Computed values

We ran DFT (r2SCAN) on NbTaAs2 (Imm2) (+2.4% isotropic strain within the (100) plane) and found that its lattice constant a is 3.372 angstrom, its length of lattice vector b is 3.541 angstrom, its unit-cell edge length c is 12.04 angstrom, its volumetric mass density is 9.793 g/cm³, its average nearest-neighbor distance ⟨dNN⟩ is 2.641 angstrom and its shortest As–X distance (X in the first shell) is 2.638 angstrom.
When TiSi2C3 (I-4m2) (+1% biaxial strain in the (001) plane) is calculated with DFT (PBE), the softest optical mode frequency at q = 0 (negative if unstable) is 217.5 cm⁻¹.
When TiZr2HfO8 (P2/m) is calculated with PBE0, the theoretical bandgap energy is 4.71 eV.
We ran DFT (PBEsol) on SnHfO4 (P-42_1m) and found that its lattice constant a is 4.793 angstrom, its unit-cell edge length c is 6.430 angstrom, its volumetric mass density is 8.120 g/cm³ and its average nearest-neighbor distance ⟨dNN⟩ is 2.066 angstrom.
When HfTiSr2O6 (I4/m) is calculated with vdW-DF2 (remark: doubtful: it includes the strain energy of another functional's geometry), the formation energy per atom is -3.61 eV per atom.
When Ni4Pd4PtFe3 (Pmm2) is calculated with MACE-MPA-0 (machine-learned potential), the softest optical mode frequency at q = 0 (negative if unstable) is 78.29 cm⁻¹.
We ran PET-OMat-S (machine-learned potential) on PbCu2PAs (P4mm) (at 6 GPa) and found that its mean atomic volume is 19.3 Å3/atom.
When CaF2 (Fm-3m) (+6.75% shear strain between [001] and [110]) is calculated with revPBE, the theoretical bandgap energy is 7.20 eV. As measured, unstrained CaF2 (Fm-3m) has a band gap of 11.92 eV.
When Na2HCl (R-3m) is calculated with revTPSS (remark: doubtful; without LO-TO splitting), the highest-frequency Γ mode without LO–TO splitting is 390 cm⁻¹.
We ran DFT (LDA) on SnPbSTe (P4/mmm) and found that its formation energy per atom is -0.38 eV per atom.
We ran DFT (PBEsol) on O'3-sodium nickel oxide (C2/m) (-3.6% isotropic strain within the (001) plane) and found that its net spin moment is 0.25 μB/atom.
We ran PBE+D3(BJ)-ATM on zinc-blende gallium nitride (-1.2% isotropic strain within the (001) plane) and found that its total energy per atom referenced to zero strain is 2.679 meV/atom and its ⟨σ∥⟩ (tension positive) is -3.147 GPa.
When SbMnO3 (I4mm) is calculated with DFT (LDA) (remark: doubtful: it includes the strain energy of another functional's geometry), the formation energy per atom is -1.48 eV per atom.
We ran DFT (PBE) on MoW5 (Cmmm) and found that its volumetric mass density is 17.50 g/cm³, its average nearest-neighbor distance ⟨dNN⟩ is 2.751 angstrom, its lattice constant a is 3.178 angstrom, its length of lattice vector b is 13.49 angstrom, its unit-cell edge length c is 4.495 angstrom and its ⟨d⟩ from the Mo site to its 8 NNs is 2.752 angstrom.
When WC-type hafnium nitride is calculated with MACE-MPA-0 (machine-learned potential), the formation energy per atom is -1.40 eV per atom. Experiment gives HfN (cubic, Fm-3m) a formation enthalpy of -373.6 kJ/mol (298 K).
When MgZnO2 (R3m) (+2.4% uniaxial strain along [11-20], other dimensions held) is calculated with DFT (PBE) (remark: without LO-TO splitting), the highest-frequency Γ mode without LO–TO splitting is 514 cm⁻¹.
We ran PET-MAD-S 1.6 (machine-learned potential) on MoW (Cmmm) and found that its mean atomic volume is 15.9 Å3/atom.
When GaInN2 (P3m1) (-3% isotropic strain within the (11-20) plane) is calculated with revPBE+D3(BJ), the electron effective mass m* is 0.07 m_0.
When Ir2CaAs2 (I4/mmm) (keeping the CaCo2As2 lattice) is calculated with DFT (PBEsol), the theoretical bandgap energy is 0.00 eV.
When PZT 50/50 (Pb2ZrTiO6) (Pmm2) (+1.6% isotropic strain within the (001) plane) is calculated with WC (remark: doubtful), the hole effective mass (harmonic mean over directions) is 0.539 m_0.
We ran MACE-MPA-0 (machine-learned potential) on AlGa2In2P5 (R3m) and found that its C44 is 32.41 GPa, its Poisson's ratio νH in the Hill approximation is 0.293, its Vickers hardness predicted by an empirical model is 5.523 GPa, its polycrystalline P-wave velocity is 5.624 km/s, its transverse elastic wave velocity in the polycrystal is 3.042 km/s and its θD^el is 354.7 K.
We ran HSE06@PBE on Si3As3N (P63/m) (+1.5% biaxial strain in the (0001) plane) and found that its theoretical direct gap Eg,dir is 1.662 eV.
We ran CHGNet 0.3.0 (machine-learned potential) on Ge2BiSbTe5 (Cm) (+1% isotropic strain within the (010) plane) and found that its mean atomic volume is 32.6 Å3/atom.
We ran DFT (PBEsol) on Pb2STe (R-3m) (+0.5% isotropic strain within the (11-20) plane) and found that its total energy per atom referenced to zero strain is 0.417 meV/atom and its ⟨σ∥⟩ (tension positive) is 0.475 GPa.